With r2SCAN, we obtain for TiFeRuGe (titanium iron ruthenium germanide) in F-43m a band gap pressure coefficient of 1.9 meV/GPa, a calculated band gap volume deformation potential of -0.46 eV, a calculated V(∂E_g^dir/∂V) of -0.57 eV and a bulk modulus (K) of 237 GPa.

Calculations on NiCr3(SO4)6 in R3 with r2SCAN+U yield a band gap pressure coefficient of 26.3 meV/GPa, a calculated band gap volume deformation potential of -1.59 eV, a calculated V(∂E_g^dir/∂V) of -1.93 eV, a volume scaling exponent of the magnetic moment of 0.22 and a bulk modulus (K) of 60.5 GPa.

With r2SCAN+rVV10, we obtain for K2H4TeO6 in C2/c a band gap pressure coefficient of 70.8 meV/GPa, a calculated band gap volume deformation potential of -2.51 eV, a calculated V(∂E_g^dir/∂V) of -2.55 eV and a bulk modulus (K) of 35.4 GPa.

With r2SCAN+rVV10, we obtain for Ag2ZnSiTe4 in I-42m a band gap pressure coefficient of 49.0 meV/GPa, a calculated band gap volume deformation potential of -2.46 eV, a calculated V(∂E_g^dir/∂V) of -2.46 eV and a bulk modulus (K) of 50.2 GPa.

Calculations on In7GeIrO8 in F-43m with r2SCAN yield a band gap pressure coefficient of 20.3 meV/GPa, a calculated band gap volume deformation potential of -2.72 eV, a calculated V(∂E_g^dir/∂V) of -2.60 eV and a bulk modulus (K) of 134 GPa.

With r2SCAN+rVV10, we obtain for Ba3Sb2S7 in C2/c a band gap pressure coefficient of -41.9 meV/GPa, a calculated band gap volume deformation potential of 1.21 eV, a calculated V(∂E_g^dir/∂V) of 1.20 eV and a bulk modulus (K) of 28.9 GPa.

With r2SCAN+U, we obtain for BaSrNiF6 (barium strontium nickel fluoride) in P-31c a band gap pressure coefficient of 13.7 meV/GPa, a calculated band gap volume deformation potential of -0.71 eV, a calculated V(∂E_g^dir/∂V) of -0.79 eV, a volume scaling exponent of the magnetic moment of -0.01 and a bulk modulus (K) of 51.6 GPa.

With r2SCAN, we obtain for MgAs4 (magnesium arsenide) in P4_12_12 a band gap pressure coefficient of -21.0 meV/GPa, a calculated band gap volume deformation potential of 1.03 eV, a calculated V(∂E_g^dir/∂V) of 0.97 eV and a bulk modulus (K) of 49.3 GPa.

With r2SCAN+rVV10, we obtain for CdSbI in P21/m a band gap pressure coefficient of 531 meV/GPa, a calculated band gap volume deformation potential of -5.81 eV, a calculated V(∂E_g^dir/∂V) of -5.81 eV and a bulk modulus (K) of 11.0 GPa.

Calculations on Zn3MnO4 (zinc manganese oxide) in Pmn2_1 with r2SCAN+U yield a band gap pressure coefficient of 0.6 meV/GPa, a calculated band gap volume deformation potential of -0.08 eV, a calculated V(∂E_g^dir/∂V) of -0.08 eV, a volume scaling exponent of the magnetic moment of 0.00 and a bulk modulus (K) of 142 GPa.

Calculations on Tl2CaBr4 (thallium calcium bromide) in Pbam with r2SCAN+rVV10 yield a band gap pressure coefficient of -194 meV/GPa, a calculated band gap volume deformation potential of 3.90 eV, a calculated V(∂E_g^dir/∂V) of 3.90 eV and a bulk modulus (K) of 20.2 GPa.

Calculations on ErSeI in Pmmn with r2SCAN+rVV10 (remark: 4f levels left out) yield a band gap pressure coefficient of -155 meV/GPa, a calculated band gap volume deformation potential of 2.32 eV, a calculated V(∂E_g^dir/∂V) of 2.32 eV and a bulk modulus (K) of 14.9 GPa.

Calculations on La7Mo7O30 (lanthanum molybdenum oxide) in R-3 with r2SCAN+U yield a band gap pressure coefficient of -20.6 meV/GPa, a calculated band gap volume deformation potential of 2.33 eV, a calculated V(∂E_g^dir/∂V) of 2.33 eV, a volume scaling exponent of the magnetic moment of 0.06 and a bulk modulus (K) of 113 GPa.

Calculations on Ba3Al2Te6 (barium aluminum telluride) in C2/c with r2SCAN+rVV10 yield a band gap pressure coefficient of -81.0 meV/GPa, a calculated band gap volume deformation potential of 2.06 eV, a calculated V(∂E_g^dir/∂V) of 2.06 eV and a bulk modulus (K) of 25.4 GPa.

With r2SCAN+rVV10, we obtain for Ba2ZnS3 (barium zinc sulfide) in Pnma a band gap pressure coefficient of -37.4 meV/GPa, a calculated band gap volume deformation potential of 1.81 eV, a calculated V(∂E_g^dir/∂V) of 1.81 eV and a bulk modulus (K) of 48.5 GPa.

Calculations on C18H20N2O4S2 in P-1 with r2SCAN+rVV10 yield a band gap pressure coefficient of -136 meV/GPa, a calculated band gap volume deformation potential of 1.74 eV, a calculated V(∂E_g^dir/∂V) of 1.19 eV and a bulk modulus (K) of 12.8 GPa.